{"compound": "ZrMoCS", "space_group": "P-6m2, no. 187", "method": "MACE-MPA-0 (machine-learned potential)", "second-order elastic constant C44 [GPa]": 66.15}
{"compound": "MoTiS3Te", "space_group": "P3m1", "method": "r2SCAN+rVV10", "DOS within ~0.2 eV of EF [states/eV per atom]": 0.481, "largest atomic spin magnetic moment [μB]": 0.488}
{"compound": "ErHf2Zr", "space_group": "Pmm2, no. 25", "method": "PET-OMat-S (machine-learned potential)", "E_f [eV per atom]": 0.1}
{"compound": "Bi2Te2Se", "system": "freestanding sheet, strained +3% along both in-plane axes", "method": "PBE+D3(BJ)", "remark": "doubtful", "EA [eV]": 5.3}